First-principles data

Formula; Functional; Remark; Minimum energy thermochemically required for the reaction at 0 K [eV]
gas-phase dissociative ionization e⁻ + GaMe3(AsH3) → GaMe3 + AsH3⁺ + 2 e⁻; CCSD(T)//ωB97X-D3(BJ); not checked against measurements; 9.91
CuF(g) + e⁻ → Cu⁻(g) + F(g); CCSD(T)//ωB97X-D3(BJ); not checked against measurements; 3.02
gas-phase ion-pair formation e⁻ + toluene → C7H7⁺ (SMILES Cc1[c]cccc1) + H⁻ + e⁻; r²SCAN-D4//ωB97X-D3(BJ); not checked against measurements; 11.85
the gas-phase dissociative electron attachment e⁻ + SnH3(SiMe3) → SnH3⁻ + SiMe3; ωB97M-V//ωB97X-D3(BJ); not checked against measurements; 1.13